DFT results

## amorphous indium gallium zinc oxide with an atomic ratio of In:Ga:Zn = 3:1:1, In atom (bonded to 6 O; 3.79 Å from the defect) at an O vacancy with one H 2.9 Å away (charge -1; as H on metal; the missing O was bonded to 2 In, 1 Ga and 1 Zn; the metals nearest to the vacant site are In at 1.4 Å, Ga at 1.7 Å, In at 2.5 Å, Zn at 2.5 Å and In at 3.6 Å)
HSE06 on r2SCAN geometries results
remark: such values missed their lab check, which had only other elements; a learned potential made the glass; metals trap two of the electrons, and in HSE06 such forms are almost never as stable as charge +1; the sign means little, as η is near 1
quadrupole coupling C_Q of ¹¹⁵In: -105 MHz

## amorphous In-Ga-Zn oxide (In:Ga:Zn = 3:2:1), In atom (with a share of the trapped electrons; neighbours O at 2.13, 2.19, 2.21, 2.28 and 2.41 Å; nearest metal Ga at 2.63 Å; 1.92 Å from the defect) at an O vacancy (charge 0; the missing O was bonded to 1 In and 2 Ga; nearest metals Ga at 1.5 Å, In at 1.9 Å, Ga at 2.2 Å, Ga at 3.4 Å and Ga at 3.5 Å)
r2SCAN results
remark: such values missed their lab check, which had only other elements; a learned potential made the glass
quadrupole coupling C_Q of ¹¹⁵In: -224 MHz
field-gradient asymmetry η: 0.62

## amorphous In-Ga mixed oxide with a molar In-to-Ga ratio of 1:1, In atom (bonded to 6 O; 3.41 Å from the defect) at interstitial H (charge +1; as a hydroxyl; nearest metals In at 2.6 Å, In at 2.6 Å, In at 3.0 Å, In at 3.4 Å and In at 3.4 Å)
LAK on r2SCAN geometries results
remark: such values missed their lab check, which had only other elements; a learned potential made the glass
quadrupole coupling C_Q of ¹¹⁵In: 236 MHz

## a-In2O3, In atom (bonded to 6 O at 2.11 to 2.35 Å) (the higher in coupling of 2 such), quenched sample no. 5, free of defects
LAK on r2SCAN geometries results
remark: such values missed their lab check, which had only other elements; a learned potential made the glass
quadrupole coupling C_Q of ¹¹⁵In: 199 MHz

## InGaZnO4 (amorphous, quench rate = 3 K/ps), In atom (bonded to 6 O at 2.06 to 2.39 Å), quenched sample no. 6, free of defects
LAK on r2SCAN geometries results
remark: such values missed their lab check, which had only other elements; a learned potential made the glass
quadrupole coupling C_Q of ¹¹⁵In: 237 MHz

## amorphous In-Ga mixed oxide with a molar In-to-Ga ratio of 3:1, In atom (bonded to 5 O; 3.69 Å from the defect) at interstitial H (charge -1; as H on metal; nearest metals In at 1.8 Å, In at 1.9 Å, In at 2.9 Å, In at 3.2 Å and In at 3.3 Å)
r2SCAN results
remark: such values missed their lab check, which had only other elements; a learned potential made the glass; usually not the lowest form at this charge
quadrupole coupling C_Q of ¹¹⁵In: 260 MHz
field-gradient asymmetry η: 0.74

## amorphous In-Zn oxide (In:Zn = 1:2), In atom (bonded to 4 O; to 6 O without the defect; 2.66 Å from the defect) at an O vacancy with two H 4.3 Å away (charge 0; as two H on metals; the missing O was bonded to 4 In; the metals nearest to the vacant site are In at 2.2 Å, In at 2.7 Å, In at 2.7 Å, In at 2.9 Å and Zn at 3.0 Å)
HSE06 on r2SCAN geometries results
remark: such values missed their lab check, which had only other elements; a learned potential made the glass; includes a lasting rearrangement of the glass
quadrupole coupling C_Q of ¹¹⁵In: 235 MHz

## amorphous In-Ga-Zn oxide (In:Ga:Zn = 1:4:1), In atom (bonded to 6 O at 2.06 to 2.52 Å), defect-free, quenched sample 4
r2SCAN with semicore states results
remark: such values missed their lab check, which had only other elements; a learned potential made the glass
quadrupole coupling C_Q of ¹¹⁵In: -184 MHz